First-principles data

## ordered Zr0.8Ti0.2N (R-3m, no. 166)
HSE06 results
calculated band gap: 0.00 eV

## Ge3Si2C (P3m1), +3% uniaxial strain along [0001], other dimensions held
HSE06 results
calculated band gap: 0.00 eV

## TaWMo4CuIr (Pmm2, no. 25), (010) biaxial strain, ε = +3%
HSE06 results
calculated band gap: 0.00 eV

## AgGaS2 (P3m1, no. 156)
WC results
calculated band gap: 0.70 eV
measured: AgGaS2 (I-42d): band gap 2.73 eV (direct)